First-principles data

compound & system & method & remark & result \\
\hline
bare CoSi2(111) slab whose topmost trilayer is Si–Co–Si & N atom (bonded to 2 C and Si, and to Si of the surface) of intact adsorbed SiH3(NMe2), adsorbed at an areal density of 0.91/nm² & r²SCAN ΔSCF on r²SCAN+rVV10 geometries & its lab check passed, but had no case like this; at best metastable, as a reacted form is lower & N 1s core-level binding energy relative to EF (calibrated against one experimental peak) 399.88 eV \\
cubic gallium(III) arsenide & Mg at the Ga position complexed with a missing As atom, charge +1, spin 1/2, about C3v symmetry, nucleus: As with 4 Ga at 2.44 to 2.47 Å, 6.01 Å from the atom with the most spin, mean of 3 alike & DD-PBE0 on HSE06 geometries & this charge is never the stable one; not fully relaxed; the isotropic part lacks core polarization & A_iso(⁷⁵As) 7.77 MHz; axial component T of the As-75 hyperfine tensor (A∥ = a_iso + 2T) 3.14 MHz \\
ZrF* dissociation into Zr* and F* on the Si-terminated ZrSi2 (021) slab, axes labelled so that c < a < b & - & harmonic transition-state theory on optB88-vdW//rev-vdW-DF2 & the same calculation in rev-vdW-DF2 missed its lab check on barriers & log10(k1/s⁻¹), forward step, T = 200 °C -5.7; log10(k1/s⁻¹), forward step, T = 300 °C -2.6; log10(k1/s⁻¹), forward step, T = 400 °C -0.4; log10 of the reverse rate coefficient in s⁻¹ per surface site at 300 °C, for unit coverages of the reacting species 6.2 \\
reaction NiCp(NO)* → Ni(Cp)* + NO* on Ni-terminated δ-Ni2Si(100) (axes b < a < c) precovered with 2.9 N(CH3)2 per nm² & slab cell with a surface area of 1.05 nm² & harmonic transition-state theory on r²SCAN+rVV10//rev-vdW-DF2 & the same calculation in rev-vdW-DF2 missed its lab check on clean surfaces' barriers; the layer rearranges into a higher form than its reference, and a lower one may exist; an adsorbate's ring lies on the surface, and has nearly left its metal; the barrier may be too high, as the path starts above the reactants' lowest state; may be too fast, as any rise to the separated fragments isn't counted & log10(k1/s⁻¹), forward step, T = 200 °C 7.7; log10(k1/s⁻¹), forward step, T = 300 °C 8.6; log10(k1/s⁻¹), forward step, T = 400 °C 9.2 \\